compound & symmetry & functional & enthalpy of formation [eV atom⁻¹] \\
\hline
Bi3Zr4Ti4Sb & Amm2 & DFT (PBEsol) & -0.30 \\
Al2VTi3C2 & P3m1 & HSE06 hybrid DFT & -0.80 \\